{"formula": "Ti3AuO", "sg": "Pm-3m", "xc": "r2SCAN meta-GGA", "nearest neighbours (Ti–O) [Å]": 2.06, "nearest neighbours (Ti–Au) [Å]": 2.91}
{"formula": "CsNa2CrO4", "sg": "I-42m", "xc": "r2SCAN+U", "nearest neighbours (Cr–O) [Å]": 1.71, "nearest neighbours (Na–O) [Å]": 2.37, "nearest neighbours (Cs–O) [Å]": 2.96}
{"formula": "ZnGa8", "sg": "I4/mmm", "xc": "r2SCAN meta-GGA", "nearest neighbours (Ga–Ga) [Å]": 2.67, "nearest neighbours (Zn–Zn) [Å]": 2.67}
{"formula": "MgS", "sg": "P63mc", "xc": "r2SCAN meta-GGA", "nearest neighbours (Mg–S) [Å]": 2.45}
{"formula": "KHPo", "sg": "Pm", "xc": "r2SCAN+rVV10", "nearest neighbours (H–H) [Å]": 0.75, "nearest neighbours (K–H) [Å]": 2.88, "nearest neighbours (Po–Po) [Å]": 3.23}
{"formula": "RbCeRuH6", "sg": "F-43m", "xc": "r2SCAN meta-GGA", "nearest neighbours (Ru–H) [Å]": 1.72, "nearest neighbours (Ce–H) [Å]": 2.71, "nearest neighbours (Rb–H) [Å]": 2.71}
{"formula": "CsAgCaBr4", "sg": "P21/m", "xc": "r2SCAN+rVV10", "nearest neighbours (Ag–Br) [Å]": 2.62, "nearest neighbours (Ca–Br) [Å]": 2.83, "nearest neighbours (Cs–Br) [Å]": 3.42}
{"formula": "C6H12N2O8S2", "sg": "P-1", "xc": "r2SCAN+rVV10", "nearest neighbours (H–O) [Å]": 1.00, "nearest neighbours (H–N) [Å]": 1.03, "nearest neighbours (C–H) [Å]": 1.08, "nearest neighbours (C–C) [Å]": 1.38, "nearest neighbours (O–S) [Å]": 1.45}
{"formula": "CaScPt2Zn2", "sg": "P-3m1", "xc": "r2SCAN meta-GGA", "nearest neighbours (Pt–Zn) [Å]": 2.51, "nearest neighbours (Sc–Pt) [Å]": 2.89, "nearest neighbours (Ca–Zn) [Å]": 3.23}
{"formula": "Na3Tl2NbSe6", "sg": "C2/m", "xc": "r2SCAN+rVV10", "nearest neighbours (Nb–Se) [Å]": 2.60, "nearest neighbours (Na–Se) [Å]": 2.91, "nearest neighbours (Tl–Se) [Å]": 2.92}
{"formula": "Y3CuGa3Ge2", "sg": "P-62m", "xc": "r2SCAN meta-GGA", "nearest neighbours (Cu–Ga) [Å]": 2.63, "nearest neighbours (Ga–Ge) [Å]": 2.76, "nearest neighbours (Y–Cu) [Å]": 2.80}
{"formula": "Fe6NiGe", "sg": "C2/m", "xc": "r2SCAN meta-GGA", "nearest neighbours (Fe–Fe) [Å]": 2.46, "nearest neighbours (Fe–Ni) [Å]": 2.47, "nearest neighbours (Fe–Ge) [Å]": 2.50}
{"formula": "SrPd6SiAs3", "sg": "P-6m2", "xc": "r2SCAN meta-GGA", "nearest neighbours (Pd–As) [Å]": 2.51, "nearest neighbours (Pd–Si) [Å]": 2.53, "nearest neighbours (Sr–As) [Å]": 3.11}
{"formula": "Cs2SbBr5Cl", "sg": "I4mm", "xc": "r2SCAN+rVV10", "nearest neighbours (Sb–Cl) [Å]": 2.53, "nearest neighbours (Sb–Br) [Å]": 2.69, "nearest neighbours (Cs–Br) [Å]": 3.78}
{"formula": "TaPt9Cu2", "sg": "P4/mmm", "xc": "r2SCAN meta-GGA", "nearest neighbours (Pt–Cu) [Å]": 2.70, "nearest neighbours (Pt–Pt) [Å]": 2.74, "nearest neighbours (Ta–Pt) [Å]": 2.76}
{"formula": "TaCoRhIr", "sg": "Pmmm", "xc": "r2SCAN meta-GGA", "nearest neighbours (Co–Ir) [Å]": 2.68, "nearest neighbours (Ta–Rh) [Å]": 2.68}
{"formula": "Y10RuZn3", "sg": "P63/mmc", "xc": "r2SCAN meta-GGA", "nearest neighbours (Y–Ru) [Å]": 2.75, "nearest neighbours (Y–Zn) [Å]": 3.06}
{"formula": "C4H18Cl4MnN8O4", "sg": "P21/c", "xc": "r2SCAN+rVV10", "nearest neighbours (O–H) [Å]": 0.98, "nearest neighbours (N–H) [Å]": 1.01, "nearest neighbours (C–O) [Å]": 1.24, "nearest neighbours (C–N) [Å]": 1.32, "nearest neighbours (H–Cl) [Å]": 2.14, "nearest neighbours (Mn–O) [Å]": 2.18}
{"formula": "CaLaMg2Ni", "sg": "P4/mmm", "xc": "r2SCAN meta-GGA", "nearest neighbours (La–Ni) [Å]": 2.52, "nearest neighbours (Mg–Ni) [Å]": 2.61, "nearest neighbours (Ca–Mg) [Å]": 3.63}
{"formula": "AgNi2CoF8", "sg": "Cmmm", "xc": "r2SCAN+U", "nearest neighbours (Ni–F) [Å]": 1.97, "nearest neighbours (Co–F) [Å]": 2.00, "nearest neighbours (Ag–F) [Å]": 2.11}
{"formula": "Zr6Fe2Au", "sg": "Immm", "xc": "r2SCAN meta-GGA", "nearest neighbours (Fe–Fe) [Å]": 2.42, "nearest neighbours (Zr–Fe) [Å]": 2.58, "nearest neighbours (Zr–Au) [Å]": 2.88}
{"formula": "Tl3NpF7", "sg": "Cm", "xc": "r2SCAN meta-GGA", "nearest neighbours (Np–F) [Å]": 2.18, "nearest neighbours (Tl–F) [Å]": 2.50}
{"formula": "Cs2OsCl6", "sg": "I4/mmm", "xc": "r2SCAN+rVV10", "nearest neighbours (Os–Cl) [Å]": 2.34, "nearest neighbours (Cs–Cl) [Å]": 3.56}
{"formula": "C5H6FN3O3", "sg": "P21/m", "xc": "r2SCAN+rVV10", "nearest neighbours (H–N) [Å]": 1.02, "nearest neighbours (C–H) [Å]": 1.08, "nearest neighbours (C–O) [Å]": 1.23, "nearest neighbours (C–F) [Å]": 1.34}